Au2AlGaSe4 in I-4 | rSCAN | median optical transition energy: 3.688 eV
Ga5Al3As8 in Cm, under an applied pressure of 4 GPa | r2SCAN | average volume per atom: 22 A^3/atom